DFT results

Within PBE+U, CaMnF4 (I4/mcm) is found to have a volume per atom of 13.2 A^3/atom.
CrRh3Pb3Sn2 (Fmmm) was studied in PBE, where its volume per atom equals 21.1 A^3/atom.